compound, case, theory, remark, mean nearest-neighbor distance of P [Å], displacement of P from the lattice site [Å], mean nearest-neighbor distance of the replaced atom in the undoped host [Å]
ZnSe (F-43m) with a substitutional phosphorus concentration of 1.4×10²¹ cm⁻³ (6.25% of the selenium sublattice), "periodic array of neutral dopants, at the undoped r2SCAN lattice, site symmetry -43m", DFT-r2SCAN, not checked against measurements, 2.310, 0.00, 2.454